Computed values

LC-ωPBE-D3(BJ)/SMD//B3LYP-D4 with no outer waters gives the aqueous conversion of [Zr(H3SiO4)2(H2O)6]²⁺ (dodecahedral, singlet, ligand bound by 2 O, protonated at O ×6) to [Zr(H3SiO4)2(H2O)5]²⁺ (capped octahedral, singlet, ligand bound by 2 O, protonated at O ×6) (balanced by liquid water; ligand, in any protonation state: silicate) (remark: not checked against measurements) a ΔG°(25 °C) of -18.7 kJ mol⁻¹.

binary-encounter-Bethe (BEB) theory on G0W0 levels//ωB97X-D3(BJ) predicts that gaseous SF3Cl (name: chlorotrifluorosulfur) (remark: not checked against measurements) has an electron-impact ionisation rate coefficient for Maxwellian electrons at kT = 2 eV of 5.6e-17 m³/s, an electron-impact ionisation rate coefficient for Maxwellian electrons at kT = 3 eV of 7.1e-16 m³/s, an electron-impact ionisation rate coefficient for Maxwellian electrons at kT = 5 eV of 6.7e-15 m³/s and an electron-impact ionisation rate coefficient for Maxwellian electrons at kT = 10 eV of 4.6e-14 m³/s.

r2SCAN on r2SCAN+rVV10 geometries gives intact adsorbed H2Se on pristine Ir(111) (coverage 0.98 per nm²) (remark: at best metastable, as a reacted form is lower) an adsorbate-modified work function of 4.74 eV.

HSE06 predicts that Ag incorporated on the Hf sublattice in ordered Hf₀.₅Zr₀.₅O₂ (Pc, #7) (net spin 1 μB at charge -2 and 0 μB at charge -3) (remark: such energies were too low in their lab check) has a vertical photoluminescence energy for electron capture at charge -2 of 1.75 eV and an E_abs for electron photoemission to the conduction band from q = -3 (vertical) of 3.89 eV.

one-shot HSE06 on r2SCAN+rVV10 orbitals and geometries predicts that a suspended 6-cation-layer-thick TiO₂ membrane cut parallel to the (101) plane of anatase (I41/amd) (2×1 cell, bare, doped with 1 Si for Ti per 39 Å² cell, dopants in the outermost cation layer) (remark: not checked against measurements; one-shot gaps come out too wide in this compound; the k-mesh can miss a band edge) has an electron affinity of the surface near the dopants of 4.46 eV, a surface electron affinity on the side of the slab furthest from the dopant atoms of 4.27 eV and a computed energy band gap (counting any surface states) of 4.1 eV.

r2SCAN gives one impact of a neutral 25 eV Xe atom on bare W(110) (incident along the normal, on a line that passes 0.87 Å from W at the top and 0.84 Å from W 2.1 Å below the top, slab at 0 K, at the moment of the greatest force on the projectile) (remark: not checked against measurements; one trajectory, not a mean) an E_pot relative to the resting slab plus the isolated projectile of 13.38 eV.

r2SCAN predicts that a V_N–H complex near the Al₂O₃/GaN(0001) interface (1.5 Å into the GaN from interface 1, the Ga face, (0001), of GaN against Al2O3) (remark: one site in one model; one charge is only metastable; the passivant doesn't stay bonded at the defect; includes a wider rearrangement of the stack; its depth differs with its charge; the same calculation in HSE06 missed its lab check) has a (+3/+2) charge transition level above the VBM of GaN of -0.13 eV and a (+2/+1) charge transition level above the VBM of GaN of 2.77 eV.

r2SCAN predicts that Hf on Ga's site next to N on O's site in β-Ga2O3 (C2/m) (in its lowest form at each charge) (remark: the pair may not be bound; the supercell may bias an open shell's anisotropy; not checked against measurements) has a dΔE_f/dε for (001) in-plane biaxial strain (positive in tension), q = +1, εF = 0 at the VBM of -203 meV/% and a dE^f/dε under [100] uniaxial tension, charge state +1, EF = EV of -52 meV/%.

one-shot HSE06 on r2SCAN+rVV10 orbitals and geometries predicts that a P-3m1 hexagonal La₂O₃ (0001) film, free-standing, 4 cation layers (indexed on a 3.9 × 3.9 × 6.1 Å cell, 2×2 cell, with 2 × (O added as a peroxide) on each face per 53 Å² cell) (remark: not checked against measurements; the k-mesh can miss a band edge) has an electron affinity E_vac − EC (bulk EC, avg. of both faces) of 0.73 eV.

r2SCAN on r2SCAN+rVV10 geometries predicts that one H2 molecule in In₂O₃ (amorphous) (remark: not checked against measurements; a learned potential made the glass; for the intact gas, which may also react with the glass) has a solution energy at the most stable site (relative to the free gas, negative if bound, median of 5 cells) of 0.48 eV.

HSE06 gives Y incorporated on the Al sublattice complexed with Ga incorporated on the Al sublattice in wurtzite AlN (charge +1, spin 1/2, about C1 symmetry, nucleus: N with 4 Al at 1.85 to 1.91 Å, 2.79 Å from the atom with the most spin) a ¹⁴N isotropic hyperfine coupling constant of 2.87 MHz, a ¹⁴N anisotropic hyperfine constant b (A∥ = a + 2b) of 3.77 MHz, a quadrupolar coupling constant CQ for nitrogen-14 of 0.22 MHz, a ηQ of 0.43, a spin density integrated over the atom's Voronoi cell of 0.066 electrons and a PAW-sphere s spin population of the atom of 0.002 electrons.

r2SCAN predicts that a V_O filled by one H in amorphous In-Al-O, In:Al = 2:1 (charge +1, with H bonded to In at 1.89 Å, In at 2.01 Å, and 2.50 Å from the nearest O) (remark: a learned potential made the glass; this method's wavenumbers just missed their lab check) has a highest H vibrational frequency in the harmonic approximation of 1359 cm^-1 and a QB(H) of -0.47 e.